Task: estimate the r2SCAN+rVV10 result for Ca4Sb2Te [I-42d].
Answer: field gradient Vzz (Ca) -1.26 ×10²¹ V/m², field gradient's asymmetry (Ca) 0.31, quadrupole coupling size (Ca) 1.24 MHz, highest NQR line (Ca) 0.264 MHz, field gradient Vzz (Sb) 5.16 ×10²¹ V/m² and field gradient's asymmetry (Sb) 0.72

Task: estimate the DFT-r2SCAN result for CaAu$_{2}$F$_{8}$ [Pnnm, No. 58].
Answer: field gradient Vzz (Ca) 2.29 ×10²¹ V/m², field gradient's asymmetry (Ca) 0.02, quadrupole coupling size (Ca) 2.26 MHz and highest NQR line (Ca) 0.484 MHz

Task: estimate the DFT-r2SCAN result for Ba4TiRu3O12 [R-3m].
Answer: field gradient Vzz (Ti) 0.96 ×10²¹ V/m², field gradient's asymmetry (Ti) 0.00, quadrupole coupling size (Ti) 5.71 MHz and highest NQR line (Ti) 1.22 MHz

Q: What does DFT-r2SCAN give for Ti4Ru5Sn [P4/mmm]?
A: The field gradient Vzz (Sn) is -7.25 ×10²¹ V/m² and the field gradient's asymmetry (Sn) is 0.00.

Q: What does DFT-r2SCAN give for BaNiCuGe2 [I-4m2]?
A: The field gradient Vzz (Ge) is 9.03 ×10²¹ V/m², the field gradient's asymmetry (Ge) is 0.30, the quadrupole coupling size (Ge) is 42.8 MHz and the highest NQR line (Ge) is 7.08 MHz.

Q: What does r2SCAN+U give for LiSr$_{4}$Mo$_{3}$O$_{12}$ [Im-3m, No. 229]?
A: The field gradient Vzz (Li) is 0.00 ×10²¹ V/m², the field gradient Vzz (Sr) is -1.16 ×10²¹ V/m², the field gradient's asymmetry (Sr) is 0.00, the quadrupole coupling size (Sr) is 8.59 MHz, the highest NQR line (Sr) is 1.43 MHz and the field gradient Vzz (Mo) is -9.16 ×10²¹ V/m².

Task: estimate the DFT-r2SCAN result for RuSiP$_{3}$O$_{11}$ [R-3c, No. 167].
Answer: field gradient Vzz (Ru) 20.3 ×10²¹ V/m², field gradient's asymmetry (Ru) 0.00, quadrupole coupling size (Ru) 226 MHz, highest NQR line (Ru) 67.7 MHz, field gradient Vzz (Si) -0.131 ×10²¹ V/m² and field gradient's asymmetry (Si) 0.00

Q: What does r2SCAN+rVV10 give for GdOI [P4/nmm, No. 129]?
A: The field gradient Vzz (Gd) is 15.6 ×10²¹ V/m², the field gradient's asymmetry (Gd) is 0.00, the quadrupole coupling size (Gd) is 479 MHz, the highest NQR line (Gd) is 240 MHz, the field gradient Vzz (O) is 0.50 ×10²¹ V/m² and the field gradient's asymmetry (O) is 0.00.